Computed values

monoclinic In2 N4 Sc1 Y1 (P2/m, monoclinic), Ti_Sc, 1-in-4 replacement; MACE-MPA-0 (machine-learned potential); substitutional energy: 1.04 eV
hexagonal Rh3 W1(10-10) surface (P63/mmc, hexagonal), 4.7 Å slab; hybrid DFT (HSE06) (remark: doubtful: it includes the strain energy of another functional's geometry); surface energy σ: 2.66 J m⁻²
tetragonal Al5 Ni2 Rh1 Ru2 (P4mm, tetragonal); DFT-PBEsol; V/N: 12.6 Å^3/atom
trigonal Al3 In1 N6 Sc2 (P-3m1, trigonal), Si_Al (site 2 of 2), 1-in-12 replacement; r²SCAN+D3(BJ)-ATM; substitutional energy: 2.31 eV